Relaxed structures from a DFT study of H on S's site in Zn4SeS3 (P-43m)

They can include metastable forms and reference structures, such as a clean host or a free molecule. Learned potentials proposed many of the starting structures, and made any amorphous part.

A periodic cell (HS17Se6Zn24, charge -2, net moment 1 μB), relaxed in HSE06 with forces of up to 0.11 eV/Å left:
48
Lattice="-5.4591 -5.4591 5.4591 -5.4591 5.4591 5.4591 -5.4591 0 -10.9182" pbc="T T T"
Zn -6.897 -1.357 -9.467
S -8.21 0.028 -8.143
Zn -6.736 1.991 -7.229
Zn -9.526 -1.361 -6.821
Se -5.532 0.183 -5.663
S -8.1 -2.711 -5.546
Se -10.936 -5.407 -5.4
S -8.262 2.704 -5.446
Se -11.022 -0.204 -5.283
Zn -6.834 -1.283 -4.184
Zn -9.555 1.328 -4.086
Zn -9.508 -3.877 -4.048
Zn -12.235 -1.947 -3.688
H -9.681 -2.759 -2.814
S -5.481 -2.693 -2.782
S -10.915 2.721 -2.756
S -5.475 2.703 -2.786
S -8.201 -0.04 -2.735
S -2.743 -0.034 -2.749
Zn -9.609 -1.667 -1.497
Zn -12.306 1.348 -1.453
Zn -6.892 1.386 -1.451
Zn -6.867 -4.068 -1.437
Zn -15 -1.363 -1.356
Zn -4.068 -1.429 -1.401
Zn -9.553 4.118 -1.43
Se -10.879 -0.052 -0.062
S -8.13 -2.761 0.039
Se -5.489 -0.014 -0.02
S -8.204 2.743 -0.033
Zn -9.536 -4.109 1.332
Zn -12.344 -1.42 1.325
Zn -6.851 -1.413 1.426
Zn -9.548 1.396 1.36
Zn -4.054 1.366 1.4
Zn -6.846 4.014 1.406
S -13.625 -0.013 2.68
S -8.2 0.01 2.73
S -5.463 -2.739 2.759
S -5.473 2.683 2.777
Zn -9.544 -1.428 4.024
Zn -6.894 -4.069 4.079
Zn -6.822 1.295 4.167
S -8.259 -2.754 5.412
Se -10.921 -0.013 5.45
S -8.185 2.716 5.476
Zn -9.515 1.378 6.895
S -8.203 -0.036 8.172

A periodic cell (HS17Se6Zn24, charge +1), relaxed in DD-RSH-CAM:
48
Lattice="-5.4591 -5.4591 5.4591 -5.4591 5.4591 5.4591 -5.4591 0 -10.9182" pbc="T T T"
Zn -6.909 -1.394 -9.456
Zn -6.954 1.589 -7.029
Se -5.494 0.172 -5.625
S -8.114 -2.675 -5.48
S -8.238 2.757 -5.455
Se -10.993 -0.149 -5.282
Zn -9.166 -4.338 -4.365
Zn -6.75 -1.309 -4.133
Zn -9.562 1.39 -4.088
Zn -12.418 -1.575 -3.855
S -5.429 -2.672 -2.767
S -8.127 0.047 -2.79
H -11.728 -2.724 -2.71
S -13.691 -0.004 -2.666
S -2.734 0.01 -2.732
S -10.892 2.759 -2.742
Zn -12.282 1.421 -1.465
Zn -6.773 -4.023 -1.426
Zn -4.039 -1.381 -1.375
Zn -6.822 1.465 -1.406
Zn -9.535 4.096 -1.389
Zn -9.137 -1.086 -1.114
S -8.132 -2.761 0.015
Se -10.937 -0.013 -0.021
Se -5.504 -0.01 -0.011
S -8.202 2.748 -0.01
Se -0.083 0.058 0.067
Zn -9.53 -4.083 1.381
Zn -12.285 -1.468 1.405
Zn -9.509 1.409 1.406
Zn -4.127 1.384 1.403
Zn -6.862 4.047 1.427
Zn -6.823 -1.406 1.458
S -10.86 -2.719 2.727
S -13.577 -0.008 2.749
S -8.178 0.01 2.74
S -5.444 -2.737 2.768
S -2.794 0.012 2.758
S -5.501 2.692 2.785
Zn -6.904 -4.014 4.059
Zn -9.506 -1.365 4.087
Zn -4.111 -1.373 4.111
Zn -4.162 4.083 4.099
Zn -6.847 1.328 4.163
S -8.235 -2.741 5.491
Se -10.928 0.003 5.48
S -8.187 2.73 5.486
Zn -9.522 1.396 6.872

A periodic cell (HS17Se6Zn24, net moment 1 μB), relaxed in DD-RSH-CAM:
48
Lattice="-5.4591 -5.4591 5.4591 -5.4591 5.4591 5.4591 -5.4591 0 -10.9182" pbc="T T T"
Zn -6.893 -1.361 -9.48
Zn -7.028 1.622 -7.071
Zn -9.586 -1.422 -6.787
Se -5.507 0.193 -5.682
S -8.119 -2.712 -5.483
S -8.29 2.741 -5.448
Se -10.926 -5.287 -5.265
Se -11.039 -0.181 -5.274
Zn -6.77 -1.294 -4.191
Zn -9.588 1.356 -4.062
Zn -9.381 -3.89 -3.908
Zn -12.501 -1.61 -3.83
H -9.949 -2.73 -2.752
S -8.14 0.011 -2.802
S -2.751 0 -2.736
S -10.937 2.738 -2.731
Zn -9.374 -1.569 -1.596
Zn -4.078 -1.424 -1.424
Zn -12.291 1.361 -1.408
Zn -6.872 1.418 -1.422
Zn -9.53 4.106 -1.438
Se -10.846 -0.162 -0.177
S -8.137 -2.762 -0.012
Se -5.495 -0.013 -0.026
S -8.22 2.743 -0.028
Zn -9.531 -4.075 1.345
Zn -12.294 -1.423 1.322
Zn -9.542 1.323 1.304
Zn -6.871 -1.399 1.407
Zn -4.153 1.393 1.424
Zn -6.879 4.034 1.417
S -10.907 2.728 2.627
S -10.918 -2.741 2.69
S -13.571 -0.02 2.7
S -8.205 0.004 2.728
S -5.506 -2.738 2.76
S -2.838 -0.017 2.757
S -5.507 2.727 2.823
Zn -9.548 -1.402 4.04
Zn -12.255 1.391 4.035
Zn -6.895 -4.071 4.101
Zn -6.865 1.317 4.154
Zn -4.178 4.155 4.176
S -8.277 -2.76 5.466
Se -10.914 -0.016 5.483
S -8.194 2.741 5.475
Zn -9.544 1.424 6.876
S -8.272 0.009 8.25

A periodic cell (HS17Se6Zn24, charge -1), relaxed in DD-RSH-CAM:
48
Lattice="-5.4591 -5.4591 5.4591 -5.4591 5.4591 5.4591 -5.4591 0 -10.9182" pbc="T T T"
Zn -6.913 -1.349 -9.453
Zn -6.974 1.848 -7.315
Zn -9.607 -1.402 -6.76
Zn -9.605 4.156 -6.739
Se -5.532 0.225 -5.73
S -8.102 -2.722 -5.504
S -8.306 2.694 -5.451
Se -10.932 -5.294 -5.269
Se -11.086 -0.237 -5.223
Zn -6.762 -1.269 -4.237
Zn -9.61 1.327 -4.097
Zn -9.345 -3.913 -3.931
Zn -12.427 -1.846 -3.605
H -9.712 -2.748 -2.76
S -8.121 0.021 -2.813
S -2.746 -0.018 -2.748
S -10.933 2.727 -2.74
Zn -9.338 -1.568 -1.605
Zn -4.075 -1.436 -1.43
Zn -12.305 1.339 -1.447
Zn -6.857 1.425 -1.44
Zn -9.551 4.118 -1.435
Se -10.84 -0.174 -0.19
S -8.121 -2.769 -0.006
Se -5.494 -0.018 -0.033
S -8.217 2.741 -0.039
Zn -9.538 -4.116 1.31
Zn -12.313 -1.47 1.279
Zn -9.545 1.318 1.29
Zn -6.862 -1.405 1.416
Zn -4.111 1.38 1.417
Zn -6.861 4.011 1.42
S -10.912 2.735 2.608
S -10.905 -2.748 2.661
S -13.55 -0.052 2.688
S -8.204 0.011 2.72
S -5.51 -2.744 2.767
S -2.851 -0.036 2.789
S -5.498 2.705 2.83
Zn -9.543 -1.411 4.027
Zn -12.258 1.385 4.016
Zn -6.918 -4.061 4.113
Zn -6.838 1.282 4.186
S -8.29 -2.74 5.443
Se -10.92 -0.02 5.468
S -8.187 2.737 5.468
Zn -9.545 1.423 6.877
S -8.286 0.016 8.216

A periodic cell (HS17Se6Zn24, charge -2, net moment 1 μB), relaxed in DD-RSH-CAM:
48
Lattice="-5.4591 -5.4591 5.4591 -5.4591 5.4591 5.4591 -5.4591 0 -10.9182" pbc="T T T"
Zn -6.896 -1.335 -9.46
S -8.176 0.069 -8.135
Zn -9.512 -1.346 -6.856
S -8.098 -2.718 -5.589
Se -5.544 0.144 -5.63
S -8.256 2.702 -5.461
Se -10.919 -5.379 -5.391
Se -11.014 -0.198 -5.308
Zn -6.885 -1.305 -4.156
Zn -9.441 -3.913 -4.057
Zn -9.539 1.322 -4.089
Zn -4.083 1.337 -4.114
Zn -12.208 -1.911 -3.728
H -9.432 -2.775 -2.868
S -5.498 -2.691 -2.77
S -10.914 2.72 -2.776
S -5.491 2.684 -2.776
S -8.255 -0.064 -2.71
S -2.742 -0.037 -2.732
Zn -12.06 -3.413 -1.708
Zn -9.748 -1.778 -1.51
Zn -12.297 1.334 -1.482
Zn -6.911 -4.051 -1.438
Zn -15 -1.363 -1.355
Zn -4.088 -1.42 -1.386
Zn -6.922 1.362 -1.448
Zn -9.566 4.091 -1.414
Se -10.88 -0.044 -0.059
S -8.171 -2.755 0.044
Se -5.49 0.007 0.003
S -8.211 2.737 -0.019
Zn -12.336 -1.434 1.319
Zn -6.875 -1.403 1.418
Zn -9.564 1.404 1.369
Zn -4.04 1.388 1.416
Zn -6.85 4.023 1.405
S -5.468 -2.727 2.744
S -13.625 -0.053 2.693
S -8.215 0.018 2.736
S -5.486 2.694 2.782
Zn -9.571 -1.424 4.021
Zn -6.894 -4.052 4.073
Zn -6.837 1.31 4.167
S -8.258 -2.736 5.41
Se -10.942 0.002 5.443
S -8.189 2.733 5.482
Zn -9.523 1.379 6.884
S -8.21 -0.046 8.157

A periodic cell (HS17Se6Zn24, charge -3), relaxed in DD-RSH-CAM:
48
Lattice="-5.4591 -5.4591 5.4591 -5.4591 5.4591 5.4591 -5.4591 0 -10.9182" pbc="T T T"
Zn -6.852 -1.284 -9.483
S -8.187 0.059 -8.134
Zn -9.503 -1.35 -6.828
Se -5.516 0.024 -5.632
S -8.145 -2.724 -5.521
S -8.341 2.743 -5.457
Se -10.879 -5.242 -5.312
Se -11.043 -0.177 -5.327
Zn -6.861 -1.322 -4.145
Zn -9.544 1.312 -4.074
Zn -12.374 -1.8 -3.759
Zn -9.482 -3.639 -3.742
S -2.722 -0.02 -2.765
S -10.916 2.737 -2.794
S -8.221 -0.051 -2.732
Zn -12.226 -3.3 -1.79
Zn -9.714 -2.135 -1.788
Zn -6.884 -4.086 -1.453
Zn -6.886 1.388 -1.519
Zn -9.506 4.08 -1.454
Zn -4.072 -1.405 -1.428
Zn -12.292 1.401 -1.429
Zn -15.03 -1.254 -1.317
H -10.972 -2.729 -0.753
Se -10.811 -0.041 -0.185
S -8.113 -2.761 0.016
Se -5.463 0.034 -0.029
S -8.152 2.734 -0.042
Zn -12.284 -1.397 1.208
Zn -9.542 -4.126 1.253
Zn -9.579 1.403 1.285
Zn -6.878 -1.372 1.376
Zn -4.02 1.413 1.418
Zn -6.829 4.034 1.386
S -10.914 -2.752 2.611
S -13.572 -0.069 2.648
S -5.483 -2.679 2.732
S -8.205 0.06 2.696
S -10.926 2.738 2.683
S -5.456 2.739 2.785
Zn -9.561 -1.405 3.95
Zn -6.868 -4.058 4.064
Zn -6.824 1.34 4.132
S -8.276 -2.722 5.353
Se -10.89 0.004 5.437
S -8.161 2.78 5.454
Zn -9.526 1.467 6.862
S -8.252 0.069 8.172

A periodic cell (HS17Se6Zn24, net moment 1 μB), relaxed in DD-RSH-CAM:
48
Lattice="-5.4591 -5.4591 5.4591 -5.4591 5.4591 5.4591 -5.4591 0 -10.9182" pbc="T T T"
Zn -6.861 -1.338 -9.473
Zn -7.008 1.586 -7.003
Zn -9.55 -1.408 -6.778
Se -5.449 0.191 -5.655
S -8.089 -2.694 -5.467
S -8.271 2.759 -5.428
Se -11 -0.147 -5.28
Se -10.884 -5.25 -5.228
Zn -6.739 -1.283 -4.178
Zn -9.558 1.375 -4.045
Zn -12.485 -1.547 -3.864
Zn -9.341 -3.821 -3.837
S -8.113 0.018 -2.792
H -11.876 -2.705 -2.703
S -13.715 0.027 -2.655
S -2.713 0.014 -2.723
S -10.911 2.752 -2.719
Zn -9.337 -1.598 -1.622
Zn -4.044 -1.409 -1.417
Zn -12.263 1.368 -1.393
Zn -6.845 1.434 -1.418
Zn -9.489 4.109 -1.435
Zn -15.079 -1.279 -1.259
Se -10.805 -0.164 -0.184
S -8.1 -2.753 -0.007
Se -5.474 -0.005 -0.022
S -8.188 2.752 -0.013
Zn -12.258 -1.41 1.329
Zn -9.518 1.328 1.308
Zn -9.484 -4.055 1.365
Zn -6.84 -1.39 1.424
Zn -4.134 1.402 1.428
Zn -6.848 4.045 1.428
S -10.872 2.745 2.635
S -10.882 -2.726 2.702
S -13.538 -0.006 2.711
S -8.18 0.016 2.734
S -5.471 -2.725 2.775
S -2.815 -0.003 2.765
S -5.476 2.743 2.838
Zn -12.219 1.405 4.038
Zn -6.854 -4.061 4.122
Zn -9.515 -1.389 4.053
Zn -6.849 1.339 4.158
S -8.253 -2.75 5.474
Se -10.885 -0.003 5.492
S -8.167 2.758 5.489
Zn -9.517 1.437 6.886

A periodic cell (HS17Se6Zn24, atomic moments summing to 0.5 μB), relaxed in r2SCAN:
48
Lattice="-5.4591 -5.4591 5.4591 -5.4591 5.4591 5.4591 -5.4591 0 -10.9182" pbc="T T T"
Zn -6.853 -1.355 -9.48
Zn -7.003 1.575 -7.009
Zn -9.543 -1.41 -6.791
Se -5.449 0.17 -5.644
S -8.086 -2.697 -5.48
S -8.261 2.744 -5.435
Se -10.875 -5.29 -5.257
Se -10.99 -0.154 -5.288
Zn -6.736 -1.307 -4.173
Zn -9.548 1.364 -4.048
Zn -9.312 -3.862 -3.868
Zn -12.48 -1.567 -3.867
S -8.097 0.015 -2.803
H -11.95 -2.726 -2.709
S -13.696 0.02 -2.66
S -2.703 -0.003 -2.718
S -10.904 2.739 -2.728
Zn -9.307 -1.582 -1.608
Zn -4.041 -1.421 -1.414
Zn -12.254 1.367 -1.394
Zn -6.833 1.424 -1.424
Zn -9.49 4.088 -1.43
Zn -15.059 -1.303 -1.284
Se -10.81 -0.163 -0.163
S -8.095 -2.763 -0.001
Se -5.469 -0.015 -0.022
S -8.176 2.737 -0.019
Zn -12.257 -1.429 1.337
Zn -9.5 1.323 1.312
Zn -9.475 -4.073 1.367
Zn -6.826 -1.407 1.422
Zn -4.122 1.385 1.42
Zn -6.842 4.035 1.423
S -10.865 2.726 2.644
S -10.868 -2.74 2.7
S -13.534 -0.03 2.722
S -8.171 -0.007 2.729
S -5.457 -2.742 2.771
S -2.802 -0.011 2.758
S -5.471 2.723 2.82
Zn -12.224 1.394 4.041
Zn -6.846 -4.073 4.117
Zn -9.504 -1.406 4.053
Zn -6.843 1.325 4.143
S -8.245 -2.766 5.472
Se -10.88 -0.015 5.481
S -8.16 2.741 5.484
Zn -9.508 1.42 6.878
